baddeleyite-type hafnium(IV) oxide, Ba_{Hf}-Sn_{Hf}, energetically preferred configuration in each charge state
functional: DFT (r2SCAN)
remark: not checked against measurements
lowest principal value of the elastic dipole (positive if it expands the crystal) (charge -2, Fermi level at the valence band top): 18.3 eV
middle principal value of the elastic dipole (positive if it expands the crystal) (charge -2, Fermi level at the valence band top): 24.8 eV
highest principal value of the elastic dipole (positive if it expands the crystal) (charge -2, Fermi level at the valence band top): 43.7 eV

quartz (silicon(IV) oxide) (P3_221, trigonal), Ga_{Si}-H_{i}, energetically preferred configuration in each charge state
functional: hybrid DFT (HSE06)
remark: the supercell may bias an open shell's anisotropy; not checked against measurements
lowest principal value of the elastic dipole (positive if it expands the crystal) (charge +1, Fermi level at the valence band top): -2.4 eV
middle principal value of the elastic dipole (positive if it expands the crystal) (charge +1, Fermi level at the valence band top): 3.0 eV
highest principal value of the elastic dipole (positive if it expands the crystal) (charge +1, Fermi level at the valence band top): 4.5 eV

hafnium zirconate (Pc, monoclinic), C_{O}-Sr_{Hf}, ordered alloy, lowest-energy configuration for each charge state
functional: hybrid DFT (HSE06)
remark: not checked against measurements
lowest principal value of the elastic dipole (positive if it expands the crystal) (charge -2, Fermi level at the valence band top): 16.2 eV
middle principal value of the elastic dipole (positive if it expands the crystal) (charge -2, Fermi level at the valence band top): 22.5 eV
highest principal value of the elastic dipole (positive if it expands the crystal) (charge -2, Fermi level at the valence band top): 34.7 eV

beta-gallium sesquioxide, Fe_{Ga}-Zn_{Ga}, energetically preferred configuration in each charge state
functional: DFT (r2SCAN)
remark: the supercell may bias an open shell's anisotropy; not checked against measurements
lowest principal value of the elastic dipole (positive if it expands the crystal) (charge -1, Fermi level at the valence band top): 4.9 eV
middle principal value of the elastic dipole (positive if it expands the crystal) (charge -1, Fermi level at the valence band top): 5.4 eV
highest principal value of the elastic dipole (positive if it expands the crystal) (charge -1, Fermi level at the valence band top): 5.7 eV

3C-carborundum (F-43m, cubic), O_{C}-Va_{Si}, energetically preferred configuration in each charge state
functional: hybrid DFT (HSE06)
remark: the spin is unsure; not checked against measurements
lowest principal value of the elastic dipole (positive if it expands the crystal) (charge 0): -5.2 eV
middle principal value of the elastic dipole (positive if it expands the crystal) (charge 0): -5.2 eV
highest principal value of the elastic dipole (positive if it expands the crystal) (charge 0): 5.6 eV

alpha-quartz GeO2 (P3121), Al on Ge's site next to a vacancy of O, in its lowest form at each charge
functional: hybrid DFT (HSE06)
remark: the pair may not be bound; not checked against measurements
lowest principal value of the elastic dipole (positive if it expands the crystal) (charge -1, Fermi level at the valence band top): -4.6 eV
middle principal value of the elastic dipole (positive if it expands the crystal) (charge -1, Fermi level at the valence band top): -0.1 eV
highest principal value of the elastic dipole (positive if it expands the crystal) (charge -1, Fermi level at the valence band top): 2.5 eV

α-aluminum(III) oxide, Ca_{Al}-N_{O}, energetically preferred configuration in each charge state
functional: DD-r2SCAN
remark: the supercell may bias an open shell's anisotropy; not checked against measurements
lowest principal value of the elastic dipole (positive if it expands the crystal) (charge -1, Fermi level at the valence band top): 14.4 eV
middle principal value of the elastic dipole (positive if it expands the crystal) (charge -1, Fermi level at the valence band top): 31.6 eV
highest principal value of the elastic dipole (positive if it expands the crystal) (charge -1, Fermi level at the valence band top): 32.5 eV

c-elemental silicon, Au_{Si}-Cr_{i}, energetically preferred configuration in each charge state
functional: DD-r2SCAN
remark: the spin is unsure
lowest principal value of the elastic dipole (positive if it expands the crystal) (charge +1, Fermi level at the valence band top): 5.2 eV
middle principal value of the elastic dipole (positive if it expands the crystal) (charge +1, Fermi level at the valence band top): 5.2 eV
highest principal value of the elastic dipole (positive if it expands the crystal) (charge +1, Fermi level at the valence band top): 8.5 eV

wurtzite gallium mononitride (P6_3mc, hexagonal), Sc_{Ga}-Va_{Ga}, energetically preferred configuration in each charge state
functional: DD-r2SCAN
remark: the spin is unsure; not checked against measurements
lowest principal value of the elastic dipole (positive if it expands the crystal) (charge 0): 8.1 eV
middle principal value of the elastic dipole (positive if it expands the crystal) (charge 0): 13.6 eV
highest principal value of the elastic dipole (positive if it expands the crystal) (charge 0): 13.7 eV

wurtzite AlN (P63mc), Hf on Al's site next to Si on Al's site, in its lowest form at each charge
functional: DD-r2SCAN
remark: not checked against measurements
lowest principal value of the elastic dipole (positive if it expands the crystal) (charge -1, Fermi level at the valence band top): 8.2 eV
middle principal value of the elastic dipole (positive if it expands the crystal) (charge -1, Fermi level at the valence band top): 19.6 eV
highest principal value of the elastic dipole (positive if it expands the crystal) (charge -1, Fermi level at the valence band top): 23.6 eV

B4 zinc monoxide, Os_{Zn}, energetically preferred configuration in each charge state
functional: HSEsol
remark: the spin is unsure; not checked against measurements
lowest principal value of the elastic dipole (positive if it expands the crystal) (charge +1, Fermi level at the valence band top): 3.4 eV
middle principal value of the elastic dipole (positive if it expands the crystal) (charge +1, Fermi level at the valence band top): 8.0 eV
highest principal value of the elastic dipole (positive if it expands the crystal) (charge +1, Fermi level at the valence band top): 14.0 eV

cubic Y2O3 (Ia-3), Ge on Y's site next to Zr on Y's site, in its lowest form at each charge
functional: hybrid DFT (HSE06)
remark: not checked against measurements
lowest principal value of the elastic dipole (positive if it expands the crystal) (charge 0): -7.3 eV
middle principal value of the elastic dipole (positive if it expands the crystal) (charge 0): -1.1 eV
highest principal value of the elastic dipole (positive if it expands the crystal) (charge 0): -0.1 eV

ZrSiO4 (I41/amd), interstitial Au, in the lowest form on its migration path
functional: DFT (r2SCAN)
remark: a rival form or path lies close; not checked against measurements
lowest principal value of the elastic dipole (positive if it expands the crystal) (charge -1, Fermi level at the valence band top): 16.0 eV
middle principal value of the elastic dipole (positive if it expands the crystal) (charge -1, Fermi level at the valence band top): 22.0 eV
highest principal value of the elastic dipole (positive if it expands the crystal) (charge -1, Fermi level at the valence band top): 25.4 eV

cubic diamond (carbon), Al_{C}-Be_{C}, energetically preferred configuration in each charge state
functional: DFT (r2SCAN)
lowest principal value of the elastic dipole (positive if it expands the crystal) (charge +1, Fermi level at the valence band top): 10.6 eV
middle principal value of the elastic dipole (positive if it expands the crystal) (charge +1, Fermi level at the valence band top): 34.9 eV
highest principal value of the elastic dipole (positive if it expands the crystal) (charge +1, Fermi level at the valence band top): 34.9 eV

rutile SnO₂ (P4₂/mnm), substitutional Re impurity at the Sn site, ground-state configuration in each charge state
functional: DD-r2SCAN
remark: the supercell may bias an open shell's anisotropy; not checked against measurements
lowest principal value of the elastic dipole (positive if it expands the crystal) (charge +1, Fermi level at the valence band top): -8.0 eV
middle principal value of the elastic dipole (positive if it expands the crystal) (charge +1, Fermi level at the valence band top): -5.7 eV
highest principal value of the elastic dipole (positive if it expands the crystal) (charge +1, Fermi level at the valence band top): -2.4 eV

zinc-blende ZnS (F-43m), Ti on Zn's site, in its lowest form at each charge
functional: DFT (r2SCAN)
remark: not checked against measurements
lowest principal value of the elastic dipole (positive if it expands the crystal) (charge +1, Fermi level at the valence band top): 4.0 eV
middle principal value of the elastic dipole (positive if it expands the crystal) (charge +1, Fermi level at the valence band top): 4.0 eV
highest principal value of the elastic dipole (positive if it expands the crystal) (charge +1, Fermi level at the valence band top): 4.9 eV

zincblende zinc monoselenide (F-43m, cubic), Va_{Zn}, energetically preferred configuration in each charge state
functional: hybrid DFT (HSE06)
remark: not checked against measurements
lowest principal value of the elastic dipole (positive if it expands the crystal) (charge 0): -3.4 eV
middle principal value of the elastic dipole (positive if it expands the crystal) (charge 0): 1.4 eV
highest principal value of the elastic dipole (positive if it expands the crystal) (charge 0): 3.7 eV

tetragonal hafnium(IV) silicate (I4_1/amd, tetragonal), La_{Hf}-Ti_{Hf}, energetically preferred configuration in each charge state
functional: HSEsol
remark: the supercell may bias an open shell's anisotropy; not checked against measurements
lowest principal value of the elastic dipole (positive if it expands the crystal) (charge +1, Fermi level at the valence band top): 14.1 eV
middle principal value of the elastic dipole (positive if it expands the crystal) (charge +1, Fermi level at the valence band top): 15.9 eV
highest principal value of the elastic dipole (positive if it expands the crystal) (charge +1, Fermi level at the valence band top): 26.1 eV

m-zirconium(IV) oxide, Sc_{Zr}-Va_{O}, energetically preferred configuration in each charge state
functional: DFT (r2SCAN)
remark: not checked against measurements
lowest principal value of the elastic dipole (positive if it expands the crystal) (charge +1, Fermi level at the valence band top): -5.7 eV
middle principal value of the elastic dipole (positive if it expands the crystal) (charge +1, Fermi level at the valence band top): -1.0 eV
highest principal value of the elastic dipole (positive if it expands the crystal) (charge +1, Fermi level at the valence band top): 1.2 eV

c-boron nitride, Au_{i}, in the lowest-lying minimum on its diffusion path
functional: DFT-PBEsol
remark: not checked against measurements
lowest principal value of the elastic dipole (positive if it expands the crystal) (charge +1, Fermi level at the valence band top): 45.1 eV
middle principal value of the elastic dipole (positive if it expands the crystal) (charge +1, Fermi level at the valence band top): 48.6 eV
highest principal value of the elastic dipole (positive if it expands the crystal) (charge +1, Fermi level at the valence band top): 79.8 eV

rhombohedral lanthanum aluminium oxide, Mn_{Al}, energetically preferred configuration in each charge state
functional: hybrid DFT (HSE06)
remark: rough, as the host's stress is far from linear; the supercell may bias an open shell's anisotropy; not checked against measurements
lowest principal value of the elastic dipole (positive if it expands the crystal) (charge 0): 4.9 eV
middle principal value of the elastic dipole (positive if it expands the crystal) (charge 0): 7.5 eV
highest principal value of the elastic dipole (positive if it expands the crystal) (charge 0): 10.7 eV

rocksalt magnesium monoxide, B_{Mg}-Na_{Mg}, energetically preferred configuration in each charge state
functional: hybrid DFT (HSE06)
remark: not checked against measurements
lowest principal value of the elastic dipole (positive if it expands the crystal) (charge 0): 2.8 eV
middle principal value of the elastic dipole (positive if it expands the crystal) (charge 0): 5.7 eV
highest principal value of the elastic dipole (positive if it expands the crystal) (charge 0): 11.9 eV

zincblende gallium monoarsenide (F-43m, cubic), Ga_{As}-Va_{As}, energetically preferred configuration in each charge state
functional: hybrid DFT (HSE06)
lowest principal value of the elastic dipole (positive if it expands the crystal) (charge +1, Fermi level at the valence band top): 7.3 eV
middle principal value of the elastic dipole (positive if it expands the crystal) (charge +1, Fermi level at the valence band top): 12.3 eV
highest principal value of the elastic dipole (positive if it expands the crystal) (charge +1, Fermi level at the valence band top): 13.1 eV

cubic scandium sesquioxide, N_{O}-N_{O}, energetically preferred configuration in each charge state
functional: DFT (r2SCAN)
remark: the supercell may bias an open shell's anisotropy; not checked against measurements
lowest principal value of the elastic dipole (positive if it expands the crystal) (charge +2, Fermi level at the valence band top): 1.1 eV
middle principal value of the elastic dipole (positive if it expands the crystal) (charge +2, Fermi level at the valence band top): 8.4 eV
highest principal value of the elastic dipole (positive if it expands the crystal) (charge +2, Fermi level at the valence band top): 13.0 eV